Calculations on C$_2$GePb$_3$ (C222$_1$) with MACE-MPA-0 (machine-learned potential) yield a bulk modulus K of 58 GPa.
With LAK, we obtain for CSi7 (Amm2) (+2.4% biaxial strain in the (100) plane, other dimensions held) a density of states N(E) averaged over approximately E$_F$ ± 0.2 eV of 0.029 states/eV per atom.
With r²SCAN, we obtain for BaSrO2 (P4/mmm) a calculated minimum vertical band gap of 2.635 eV.
With PBEsol, we obtain for Nb$_2$O$_6$Sn (P-3m1) (at 2 gigapascals) a hole effective mass (harmonic mean over directions) of 1.507 m_0.
With PBE, we obtain for Ge$_3$O$_8$Sn (Immm) an electron effective mass of 0.20 m_0.
With rev-vdW-DF2, we obtain for Ga$_4$Ta$_3$Zr$_3$ (Amm2) (remark: doubtful: it includes the strain energy of another functional's geometry) a formation energy of -0.4 eV per atom.
With PBE, we obtain for a two-dimensional structure of NbOS (in-plane strain: -2.4%, biaxial) (remark: doubtful) a workfunction of 5.9 eV.
Calculations on C$_4$Nb$_3$Ta (C2/m) (at 4.5 gigapascals) with PW91 yield a density of states N(E) averaged over approximately E$_F$ ± 0.2 eV of 0.361 states/eV per atom.
Calculations on C$_5$PbSi$_4$ (R3m) (under biaxial strain of -3.6% in the (0001) plane) with HSE06 (remark: doubtful: the step to a band edge, which was taken from another method's bands, may not hold here) yield a calculated energy band gap of 0.8 eV.
Calculations on AgAl$_5$ (P2/m) with MACE-MPA-0 (machine-learned potential) yield a bulk modulus K of 82 GPa.
Calculations on NbS$_8$W$_3$ (P-6m2) (under biaxial strain of -3% in the (0001) plane) with PBE+D3(BJ) yield a cell volume per atom of 17 A^3/atom.
With PBE, we obtain for antimony trisulfide (R-3m) a calculated energy band gap of 0.2 eV. Experiment gives Sb2S3 (Pnma) a band gap of 1.7 eV (0 K).
Calculations on AsGaInN (P3m1) with PBE yield a cell volume per atom of 20 A^3/atom.
Calculations on HfZrO4 (P21) with PBEsol yield a smallest first-neighbour distance of hafnium of 2.033 angstrom and a first-shell Hf bond distance (max.) of 2.227 angstrom.
Calculations on Mo$_6$W (R-3) (under biaxial strain of -1% in the (0001) plane) with PBEsol yield a density of states N(E) averaged over approximately E$_F$ ± 0.2 eV of 0.598 states/eV per atom, an E$_{strain}$ of 4.308 meV per atom and an average in-plane normal stress (+ tensile, − compressive) of -4.292 GPa.
With rev-vdW-DF2, we obtain for indium nitride (P-6m2) a density of states N(E) averaged over approximately E$_F$ ± 0.2 eV of 0.213 states/eV per atom, a ⟨v$_F$⟩ of 4.010 10⁵ m/s and a ΔE relative to the WZ phase of 538.0 meV per atom.